formula & symmetry & case & functional & remark & result \\
\hline
pristine molybdenum (110) substrate & - & F atom (in F3Si; bonded to Si) of reacted SiF4 (split into F3Si (on Mo) and F (on Mo)), adsorbed at an areal density of 0.89/nm² & PBEsol ΔSCF on r2SCAN+rVV10 geometries & not checked against measurements; other products may be lower & F 1s core-electron binding energy shift (ΔCEBE) relative to F bound to Si in an isolated SiF$_{4}$ molecule once the adsorbate-free substrate's work function is added -3.92 eV \\
clean (110) surface of tungsten & - & reaction Ru(tmm)(CO)3 → C7H5O3Ru* + H* (by C-H scission; Ru(tmm)(CO)3 = tricarbonyl(trimethylenemethane)ruthenium) at a full inhibitor layer of acetylacetone (enol) (bound by Hacac → C5H7O2* + ½ H2; 2.7 per nm²), less one molecule per cell,, simulation cell cross-section 1.48 nm² & optB88-vdW//r2SCAN+rVV10 & not checked against measurements & transition-state energy relative to the separated reactants -3.58 eV; surface reaction barrier starting from the adsorbed state 0.46 eV; inhibitor-induced shift in transition-state energy (inhibited minus uninhibited surface, each at its best site) 1.01 eV; ΔE$_{rxn}$ (separated reactants → adsorbed products) -4.15 eV \\
GaN & P63mc & I1 stacking fault on (0001) & PBEsol on r2SCAN geometries & - & electron potential energy discontinuity at the fault, positive if higher on the cation-face side -0.087 eV \\
amorphous Si$_{3}$N$_{4}$ with surface densities of 4.3 NH$_{2}$ and 4.3 NH per nm² & - & Mo(CO)6 adsorbed on a full inhibitor layer of acetic acid (bound by AcOH + NH2* → C2H3O2* + NH3; 4.3 per nm²), cell footprint 1.16 nm², gas pressure set to 10 Pa & transition-state theory on optB88-vdW//r2SCAN+rVV10 & not checked against measurements; one patch of a glass that a learned potential made; the slab has a lower form; with estimated vibrations & log10 of the equilibrium fractional coverage by the intact molecule at 250 °C, ignoring reactions -5.9 \\
Cu vacancy in the (210) surface of fcc Cu & - & bigger slab supercell, 180 atomic sites, without reconstruction & r²SCAN & not checked against measurements; this ideal face wouldn't be stable in equilibrium & formation energy E$_{f}$, bulk reference 0.03 eV \\
gaseous PtMe2 & - & name: dimethylplatinum & ωB97M-V//ωB97X-D3(BJ) & - & energy of the optimised cation relative to the vertically ionised molecule -0.03 eV \\
H interstitial defect in a low-density amorphous InGaZnO$_{4}$ network (5.53 g cm⁻³) & - & Q = -1, μ$_{3}$-hydroxo, r(M–O) = 1.99, 2.07, 2.22 Å for M = Zn, Ga, In, shortest r(H···O′) = 2.29 Å & r²SCAN & a learned potential made the glass; this method's wavenumbers just missed their lab check & harmonic O–H stretch wavenumber 3659 cm^-1; oxygen–hydrogen bond length 0.970 Å; Bader charge of the hydrogen atom 0.59 e \\
amorphous HfO$_{2}$ with 6.7×10¹⁴ OH/cm² & - & reaction C6H5S* + H* → PhSH at a full inhibitor layer of benzenethiol (bound by PhSH + OH* → C6H5S* + H2O; 4.2 per nm²), simulation cell cross-section 1.19 nm² & transition-state theory on rev-vdW-DF2//r2SCAN+rVV10 & r2SCAN+rVV10 missed its lab check on layers' densities and losses; one patch of a glass that a learned potential made; the loss may only thin the layer & log10 of the site-normalized net reaction rate in s⁻¹ at 150 °C, with competing channels neglected 5.5; log10 of the site-normalized net reaction rate in s⁻¹ at 250 °C, with competing channels neglected 7.9; log10 of the site-normalized net reaction rate in s⁻¹ at 350 °C, with competing channels neglected 9.4; log10 of the site-normalized net reaction rate in s⁻¹ at 450 °C, with competing channels neglected 10.4 \\
magnesia & Fm-3m & substitutional phosphorus on the oxygen site, charge-neutral paramagnetic centers with 1 unpaired electron, N$_{def}$ = 1×10^20 cm^-3 & PBEsol (partly with r2SCAN force constants) + T-matrix and Boltzmann transport & the same calculation in r2SCAN missed its lab check; leaves out scattering by the defect's spin or reorientation; the change in the bonds probably reaches beyond the atoms calculated; sensitive to a small gap between the defect's levels & mean phonon scattering rate at 2 THz due solely to defect-induced IFC changes 3.9 ns⁻¹; mean phonon scattering rate at 3 THz due solely to defect-induced IFC changes 32 ns⁻¹; mean phonon scattering rate at 4 THz due solely to defect-induced IFC changes 160 ns⁻¹; mean phonon scattering rate at 6 THz due solely to defect-induced IFC changes 330 ns⁻¹; mean phonon scattering rate at 8 THz due solely to defect-induced IFC changes 210 ns⁻¹; mean phonon scattering rate at 12 THz due solely to defect-induced IFC changes 250 ns⁻¹ \\
gas-phase reaction Pd(dmp)2 → Pd(dmp) + dmp & - & dmp: 3-dimethylaminopropyl & a collision-limit estimate on r2SCAN-D4//PBE0-D3(BJ) & not checked against measurements & log10 of the upper limit to the high-pressure-limit rate constant (s⁻¹) at 200 °C -13.8; log10 of the upper limit to the high-pressure-limit rate constant (s⁻¹) at 300 °C -7.4; log10 of the upper limit to the high-pressure-limit rate constant (s⁻¹) at 400 °C -2.9 \\
cleavage of adsorbed SiBr$_{2}$Cl$_{2}$ into adsorbed SiBrCl$_{2}$ and one Br adatom on the Si-terminated (021) face of TiSi$_{2}$ in the C49 structure (lattice constants ordered a < c < b) & - & - & harmonic transition-state theory on rev-vdW-DF2 & this method missed its lab check on barriers; the saddle is mainly another motion than the bond's breaking & log₁₀ of the forward rate constant k$_{f}$ (s⁻¹) at 200 °C 7.4; log₁₀ of the forward rate constant k$_{f}$ (s⁻¹) at 300 °C 8.3; log₁₀ of the forward rate constant k$_{f}$ (s⁻¹) at 400 °C 9.0; common logarithm of the rate constant of the back reaction in s⁻¹ per site, at 300 °C and unit coverages -3.6; log10 of the probability of reaction per surface impingement from the gas at 300 °C -5.5 \\
an extra Ru atom in amorphous Zr2Al2O7 & - & charge +2, Fermi level at mid-gap, mean over cells' lowest sites & HSE06 on r2SCAN geometries & not checked against measurements; a learned potential made the glass; the glass settled further in some cells & solution energy relative to an isolated Ru atom -3.60 eV \\
Cl/Si(001)-(2×1) & - & reaction SiCl2(g) + Cl* → SiCl3* (insertion in a surface bond) at a surface Si atom, periodic surface cell, 2.36 nm² & rev-vdW-DF2//r2SCAN+rVV10 & not checked against measurements & precursor-state adsorption energy before reaction (negative = bound) -0.26 eV; ΔE$_{rxn}$ from the separated reactants to the product -1.31 eV \\
interstitial O in amorphous Ga-Zn-O with an Ga/Zn atomic ratio of 1/2 & - & at a site where it rests at charge 0 as a peroxide ion, with O bonded to Zn at 1.97 Å, Ga at 2.21 Å, Zn at 2.24 Å, and O bonded to Zn at 1.93 Å, Zn at 2.00 Å & r²SCAN & a learned potential made the glass; not checked against measurements, and a related check on crystals missed; one site in one model; includes a lasting rearrangement of the glass & transition level (−2/0) above E$_{v}$ 0.64 eV \\
an isolated pair of neutral Mg and Hf atoms & - & lowest electronic state found, relative to the separate atoms & scalar-relativistic PBE0 & not checked against measurements; lacks spin-orbit coupling, which matters here & interaction energy at a separation of 2.6 Å -0.017 eV; interaction energy at a separation of 2.8 Å -0.267 eV \\
isolated neutral He–I atom pair & - & vs. E$_{cm}$, classical scattering on the repulsive part of V(r), lowest state found & scalar-relativistic r2SCAN & not checked against measurements & σ$_{MT}$(E = 100 eV) 1.91 Å²; σ$_{MT}$(E = 300 eV) 0.957 Å²; σ$_{MT}$(E = 1000 eV) 0.378 Å²; σ$_{MT}$(E = 3000 eV) 0.141 Å² \\